crystal  symmetry  system  functional  result
hexagonal BiPO4  P3121, #152  -  r2SCAN  elastic constant (C11) 108 GPa; elastic constant (C12) 35.3 GPa; elastic constant (C13) 29.0 GPa; elastic constant (C33) 191 GPa; elastic constant (C44) 39.2 GPa; elastic constant (C14) -6.8 GPa
rhombohedral LaOF  -  T/K = 300  r2SCAN  cubic forces at classical thermal displacements percent of harmonic 15; four phonon percent of heat carrying phonons scattering 4; tunnelling percent of conductivity 3